Computed values

Ga on W's site in amorphous W4N, mean over sites
functional: r2SCAN
remark: not checked against measurements; a learned potential made the glass; sites were chosen for an easy hop of the host's atom
binding energy to a neighbouring W vacancy (positive if they attract): 0.27 eV

substitutional Ge on the W site in amorphous W₂N, average over sites
functional: PBEsol on r2SCAN geometries
remark: not checked against measurements; a learned potential made the glass; sites were chosen for an easy hop of the host's atom
binding energy to a neighbouring W vacancy (positive if they attract): 0.06 eV

substitutional Bi on the W site in amorphous W₃₉Si₂₃N₃₈, average over sites
functional: PBEsol on r2SCAN geometries
remark: not checked against measurements; a learned potential made the glass; some hops differ from the host atom's; only 2 sites gave a value; sites were chosen for an easy hop of the host's atom
binding energy to a neighbouring W vacancy (positive if they attract): 1.66 eV
activation energy of the vacancy hop relative to W's own (barrier difference less binding): -1.49 eV

Ta on W's site in amorphous W39Si23N38, mean over sites
functional: RPBE on r2SCAN geometries
remark: not checked against measurements; a learned potential made the glass; sites were chosen for an easy hop of the host's atom
binding energy to a neighbouring W vacancy (positive if they attract): -0.12 eV
barrier to hop into a neighbouring W vacancy: 1.24 eV
activation energy of the vacancy hop relative to W's own (barrier difference less binding): 0.07 eV

P on W's site in amorphous W50Si20N30, mean over sites
functional: r2SCAN
remark: not checked against measurements; a learned potential made the glass; some hops differ from the host atom's; some hops don't start from their lowest state; only 2 sites gave a value; sites were chosen for an easy hop of the host's atom
binding energy to a neighbouring W vacancy (positive if they attract): 0.49 eV
activation energy of the vacancy hop relative to W's own (barrier difference less binding): -0.80 eV

substitutional Pd on the W site in amorphous Ru₄₆W₂₈N₂₆, average over sites
functional: RPBE on r2SCAN geometries
remark: not checked against measurements; a learned potential made the glass; only 2 sites gave a value; sites were chosen for an easy hop of the host's atom
binding energy to a neighbouring W vacancy (positive if they attract): -0.08 eV

substitutional V on the W site in amorphous W₄N, average over sites
functional: r2SCAN
remark: not checked against measurements; a learned potential made the glass; some hops differ from the host atom's; sites were chosen for an easy hop of the host's atom
binding energy to a neighbouring W vacancy (positive if they attract): -0.10 eV
activation energy of the vacancy hop relative to W's own (barrier difference less binding): -0.06 eV

substitutional P on the W site in amorphous W₆₄B₂₀N₁₆, average over sites
functional: r2SCAN
remark: not checked against measurements; a learned potential made the glass; some hops don't start from their lowest state; some hops differ from the host atom's; only 2 sites gave a value; sites were chosen for an easy hop of the host's atom
binding energy to a neighbouring W vacancy (positive if they attract): 0.01 eV
activation energy of the vacancy hop relative to W's own (barrier difference less binding): -0.60 eV